formula	system	theory	remark	metastable (4+/3+) level relative to the valence band maximum [eV]
monoclinic hafnium oxide	carbon incorporated on the oxygen sublattice paired with strontium incorporated on the hafnium sublattice	r2SCAN	C_O–Sr_Hf(+4) may not be converged	2.07